First-principles data

Q: What does SCAN+rVV10 give for a neutral Cu vacancy (site 2 of 2) in SrNiCu2 (R3m) (32-atom cell)?
A: The DOS within ~0.4 eV of EF is 0.516 states/eV per atom.

Task: estimate the GGA-PBEsol result for tetragonal Y₂Co₂In (P4/mbm).
Answer: elastic stiffness coefficient c13 74.41 GPa, elastic stiffness coefficient c33 117.3 GPa, elastic stiffness coefficient c44 55.91 GPa, Poisson's ratio from the Hill-averaged bulk and shear moduli 0.306, polycrystalline longitudinal elastic wave velocity vl 4.525 km s⁻¹ and shear sound speed (polycrystalline) 2.392 km s⁻¹

Q: What does vdW-DF2 give for orthorhombic CoPtNi₃Cu₂Al₇ (Amm2)?
A: The DOS within ~0.4 eV of EF is 0.329 states/eV per atom, the degree of spin polarisation around EF is -0.90 % and the maximum local spin moment is 0.317 μ_B.

Task: estimate the optPBE-vdW result for neutral antisite Zn on the Mg sublattice (Zn_Mg) (next to 1 Ir, 3 Mg and 12 Zn) in trigonal Mg₃IrZn₈ (P3m1) (36-atom supercell).
Answer: DOS within ~0.4 eV of EF 0.274 states/eV per atom

Task: estimate the r²SCAN result for the (001) surface of ZrPtSi2 (Cmcm) (3.9 Å film).
Answer: surface formation energy 1.63 J/m²

Q: What does GAM give for the tetragonal Sr₅Se₄Te (100) surface (I4/m) (d_slab = 5.0 Å)?
A: The VBM depth below vacuum is 4.39 eV.

Q: What does r²SCAN+rVV10 give for In substituting for Sn (site 2 of 2) in HgZnSn2Sb4 (I-4) (1 in 8)?
A: The substitutional energy is -0.18 eV.

Task: estimate the HLE17 result for monoclinic PbGaF₅ (C2/c).
Answer: hole effective mass mh* harmonically averaged over directions 2.875 m₀

Q: What does HSE06 give for orthorhombic CdZr₃ (Fmmm)?
A: The DOS within ~0.4 eV of EF is 0.724 states/eV per atom.

Q: What does GGA-PBEsol give for the (001) facet of orthorhombic scandium(III) selenide (Sc₂Se₃) (Fddd) (d_slab = 5.7 Å)?
A: The calculated band gap is 1.06 eV.
Experimentally, bulk Sc2Se3 (Fddd) has a band gap of 2.13 eV.

Task: estimate the SevenNet-0 (machine-learned potential) result for Ir on the Pt site (Ir_Pt) in tetragonal CrPt₄PdP (P4/mmm) (site fraction 1/16).
Answer: substitutional energy 0.19 eV

Q: What does LDA give for a (0001) film of Ti3Mo2 (about 9 Å thick ({111} on the underlying cubic axes), with Mn for the outermost Ti)?
A: The work function Φ is 4.82 eV.